Compound  Space group  Theory  Remark  Energy of mixing from Rh3Ni4 and Rh3Pt4 in the I4/mmm structure [meV/atom]
Rh6Ni5Pt3  Amm2, No. 38  r²SCAN  doubtful  -44.61